First-principles data

Within WC, C1 Hf2 N2 Zr1 [P3m1, No. 156] is found to have a calculated band gap of 0.00 eV.

As1 B3 N2 [I$\bar{4}$m2, No. 119] was studied in HSE, where its calculated band gap equals 1.58 eV.

Within PBE+rVV10L, B1 Ca3 N3 [P4/mmm, No. 123] is found to have a calculated band gap of 0.47 eV.

B2 ZrRu [Pm$\bar{3}$m, No. 221] ((001) in-plane biaxial strain of -1.5%) was studied in GGA-PBE, where its calculated band gap equals 0.00 eV.

Al1 O4 P1 [I$\bar{4}$, No. 82] (P = 4 GPa) was studied in GW (G0W0 from PBEsol), where its calculated band gap equals 9.41 eV. When Al1 O4 P1 (phase not stated) at ambient pressure is measured, the optical gap is 8.1 eV.

Within GGA-PBE, C1 Hf1 N2 Ti2 [P$\bar{3}$m1, No. 164] is found to have a calculated band gap of 0.00 eV.

C2 Ta1 Zr1 [P4/mmm, No. 123] ((1+1) SL) was studied in AM05, where its calculated band gap equals 0.00 eV.

Within TPSS, AlB2-type LuB$_{2}$ [P6/mmm, No. 191] is found to have a calculated band gap of 0.00 eV.